DFT results

PBE run on Mg3CO in Cmme, #67 finished: longest O bond length in the first coordination shell = 2.465 Å
LDA run on GeSi2O6 in C222, #21, biaxially strained by +0.5% in the (001) plane finished: longest O bond length in the first coordination shell = 1.721 Å, strain perpendicular to the (001) plane = -0.630 %
PBEsol run on beta-zinc metaphosphate, biaxially strained by +1% in the (001) plane finished: longest O bond length in the first coordination shell = 1.614 Å, strain perpendicular to the (001) plane = -0.562 %
PBEsol run on Sr3LaTaAl3O12 in Amm2, -0.8% uniaxial strain along [100] finished: longest O bond length in the first coordination shell = 1.974 Å, mean strain normal to the load axis = 0.220 %
PBEsol run on ordered Zr0.25Ti0.75O2 in C222, #21, biaxially strained by -2.4% in the (100) plane finished: longest O bond length in the first coordination shell = 2.094 Å, strain perpendicular to the (100) plane = 2.768 %
r2SCAN run on Nb3WO8 in Cmmm, -0.75% biaxial strain in the (100) plane finished: longest O bond length in the first coordination shell = 2.100 Å, strain perpendicular to the (100) plane = 0.263 %
PBEsol run on SnSiO4 in Cmmm, -1% biaxial strain in the (010) plane finished: longest O bond length in the first coordination shell = 2.287 Å, strain perpendicular to the (010) plane = 0.233 %
PBE run on lead indium niobate in Amm2, #38 finished: longest O bond length in the first coordination shell = 2.679 Å
PBEsol run on CdZn2O3 in Cm, #8, biaxially strained by +1.2% in the (001) plane finished: longest O bond length in the first coordination shell = 2.183 Å, strain perpendicular to the (001) plane = -1.131 %
PBE run on monoclinic hafnium oxide, uniaxial [010] strain of +1% (remark: doubtful) finished: longest O bond length in the first coordination shell = 2.269 Å
PBEsol run on HfZr2TiO8 in Pmm2, at 3 GPa finished: longest O bond length in the first coordination shell = 2.602 Å, volumetric change = -1.127 %
PBEsol run on OsSnO in Pmn21, #31 finished: longest O bond length in the first coordination shell = 2.221 Å
PBEsol run on titanium dioxide-II, biaxially strained by -1.5% in the (001) plane finished: longest O bond length in the first coordination shell = 2.050 Å, strain perpendicular to the (001) plane = 1.340 %
PBE run on GeSiN2O in P21, #4, biaxially strained by -1% in the (100) plane (remark: doubtful) finished: longest O bond length in the first coordination shell = 1.774 Å
PBEsol run on InCuO in Cmme, at 2.5 GPa finished: longest O bond length in the first coordination shell = 1.827 Å, volumetric change = -8.170 %
PBEsol run on PbPdCo2O4 in P2/m, #10, uniaxial [010] strain of +1.5% finished: longest O bond length in the first coordination shell = 2.171 Å, mean strain normal to the load axis = -0.379 %
PBE run on InGaScAlO6 in Cm, #8, at p = 7.5 GPa finished: longest O bond length in the first coordination shell = 2.185 Å, volumetric change = -5.349 %
PBE run on Fe3O5 in Amm2 finished: longest O bond length in the first coordination shell = 2.115 Å
PBE run on WTiO4 in Pmn21, #31 finished: longest O bond length in the first coordination shell = 2.085 Å
PBEsol run on MgBi2O5 in Cmcm, at 9 GPa finished: longest O bond length in the first coordination shell = 2.461 Å, volumetric change = -7.474 %
PBE run on ordered Ga1.5Al0.5O3 in Cm, #8, uniaxial [001] strain of +1.5% finished: longest O bond length in the first coordination shell = 2.106 Å, mean strain normal to the load axis = -0.467 %
PBEsol run on ordered Hf0.25Zr0.75O2 in Pmm2, #25, uniaxial [010] strain of -1.6% finished: longest O bond length in the first coordination shell = 2.590 Å, mean strain normal to the load axis = 0.563 %
PBEsol run on dicalcium ruthenate in Cmce, #64, uniaxial [010] strain of -1.5% finished: longest O bond length in the first coordination shell = 2.254 Å, mean strain normal to the load axis = 0.555 %
PBEsol run on Ba3B6Ge2O16 in P-1, #2, biaxially strained by +2% in the (001) plane finished: longest O bond length in the first coordination shell = 1.523 Å, strain perpendicular to the (001) plane = -1.000 %
PBE run on Hf3ZrO8 in Amm2, +0.8% biaxial strain in the (001) plane finished: longest O bond length in the first coordination shell = 2.087 Å, strain perpendicular to the (001) plane = -0.310 %
PBEsol run on LuSc5Ta2O14 in C2, #5, biaxially strained by +3.6% in the (001) plane finished: longest O bond length in the first coordination shell = 2.383 Å, strain perpendicular to the (001) plane = -2.360 %
PBE run on ZnSnO2 in Pm, +1.5% biaxial strain in the (001) plane finished: longest O bond length in the first coordination shell = 2.240 Å, strain perpendicular to the (001) plane = -1.787 %
PBE run on MnSiCO in Cm, +1.5% biaxial strain in the (001) plane finished: longest O bond length in the first coordination shell = 1.765 Å, strain perpendicular to the (001) plane = -0.714 %
PBEsol run on Sn2PO4Cl in Ama2, #40, biaxially strained by -0.8% in the (001) plane finished: longest O bond length in the first coordination shell = 1.567 Å, strain perpendicular to the (001) plane = 0.524 %
PBEsol run on KLaHf2O6 in Amm2, #38, at p = 2 GPa finished: longest O bond length in the first coordination shell = 2.076 Å, volumetric change = -1.217 %
r2SCAN run on TiWO5 in Amm2, #38 finished: longest O bond length in the first coordination shell = 2.010 Å
PBEsol run on SrMnCO2 in Pmmm, #47, uniaxial [100] strain of +1% finished: longest O bond length in the first coordination shell = 1.972 Å, mean strain normal to the load axis = -0.206 %